{"compound": "Li2SnN2", "space_group": "P-3m1", "method": "GW (G₀W₀@PBE)", "theoretical band gap [eV]": 2.9}
{"compound": "Pb3Sn3S2Se4", "space_group": "P-3m1", "system": "+0.75% uniaxial strain along [1-100]", "method": "DFT-r2SCAN", "lowest optical phonon at the zone centre (negative if imaginary) [cm⁻¹]": -46.80}